Calculations on V_O–H complex near the a-HfO2/a-SiO2 interface, model 2 (1.0 angstroms inside the HfO2 (amorphous) from interface 1) with HISS (remark: one site in one model; shallow levels aren't counted; the passivant doesn't stay bonded at the defect; a nearby site is lower; a lower state of another sort isn't counted; its depth differs with its charge) yield a stable charge with the Fermi level at the VBM of amorphous HfO2 of 3 e and a stable charge with the Fermi level at the CBM of amorphous HfO2 of 1 e.